Simulation summary

Compound; Symmetry; System; Functional; Remark; Electron band mass [mₑ]
Zn3SSe2; P3m1; +0.5% uniaxial strain along [1-100]; PBEsol; -; 0.12
NaSbSeTe; -; sheet, +2.4% uniaxial strain along a shortest lattice vector, other dimensions held; PBEsol; -; 0.09
Zn6S5Se; P3m1, #156; -; PBE; -; 0.16
tetragonal ZrOS; P4/nmm, #129; +1.5% biaxial strain in the (001) plane; PBEsol; -; 0.43
TiSiO4; Pnc2, #30; -2% biaxial strain in the (001) plane; r²SCAN; -; 2.12
quartz-type GeO2; -; -; GLLB-SC; -; 0.47
Sr2HfTiO6 (strontium hafnium titanium oxide); Pmm2, #25; -; PBEsol; -; 1.50
ordered Cd0.5Hg0.5Br2; P-4m2, #115; -; PBEsol+D3(BJ); -; 0.24
β-NaAsF6; -; on the lattice of NaPF6; GLLB-SC; -; 1.28
BaSrTi2O6; P4/mmm; -0.5% uniaxial strain along [001]; PBEsol; -; 0.56
GeC5; P3m1, #156; +2.4% biaxial strain in the (0001) plane, other dimensions held; LDA; doubtful; 0.43
m-ZrO2; -; -4.5% biaxial strain in the (001) plane; PBEsol; -; 2.20
NaLaScNbO6; C2/m, #12; +1% uniaxial strain along [100]; PBEsol; doubtful; 0.82
B4PN3; P-43m, #215; -; PBEsol; -; 0.39
CdSeO4; F-43m, #216; at 1.5 GPa; r²SCAN; -; 0.38
ZnSnO2 (zinc tin oxide); P4mm, #99; -; PBE; doubtful; 0.32
MgPb2Zn3Se6 (magnesium lead zinc selenide); P31m, #157; -; LDA; -; 0.38
BiCuSeO; P4/nmm; -1% biaxial strain in the (110) plane; PBEsol; doubtful: the gap is so narrow that the bands may be inverted; 0.15
La2ScAl3O9; Cmmm; on the lattice of La2YAl3O9; PBE; doubtful: the result may have an error that comes from the set-up or the analysis; 0.93
Pb2LaTaO6 (lead lanthanum tantalum oxide); Pmm2, #25; -; PBE; -; 0.41
ordered KCl0.5Br0.5; R-3m, #166; +1% biaxial strain in the (0001) plane, other dimensions held; r²SCAN; -; 0.42
GaAl3P3As; Cm; +1% biaxial strain in the (001) plane; PBE; -; 0.40
WTeMo2O12; I4mm; +2% biaxial strain in the (001) plane; PBE; -; 0.36
Ca2TiSnO6 (calcium titanium tin oxide); P4mm, #99; on the lattice of Pb2TiSnO6; r²SCAN; doubtful; 0.77